Computed values

Formula & Symmetry & Method & Result \\
\hline
tetragonal FeNiPtCu & I-4m2, tetragonal & DFT-r2SCAN & states at Fermi level with spin-orbit coupling 0.44 per eV per atom; cohesive energy with spin-orbit coupling 4.75 eV/atom \\
La2Pt4SbAs3 & P-4m2 & DFT-r2SCAN & states at Fermi level with spin-orbit coupling 0.30 per eV per atom \\
orthorhombic Ca$_6$Rh$_2$Sn & Immm, orthorhombic & DFT-r2SCAN & states at Fermi level with spin-orbit coupling 0.40 per eV per atom \\
Au3InGa7 & R-3c & DFT-r2SCAN & states at Fermi level with spin-orbit coupling 0.35 per eV per atom \\
tetragonal CrReAl & I4mm, tetragonal & DFT-r2SCAN & states at Fermi level with spin-orbit coupling 0.42 per eV per atom \\
tetragonal Ti$_3$TaCo$_2$ & P4/mmm, tetragonal & DFT-r2SCAN & states at Fermi level with spin-orbit coupling 0.70 per eV per atom; cohesive energy with spin-orbit coupling 5.37 eV/atom \\
YPd15Bi4 & P4/mmm & DFT-r2SCAN & states at Fermi level with spin-orbit coupling 0.61 per eV per atom \\
tetragonal TaNbWMn & P4mm, tetragonal & DFT-r2SCAN & states at Fermi level with spin-orbit coupling 0.56 per eV per atom; cohesive energy with spin-orbit coupling 6.18 eV/atom \\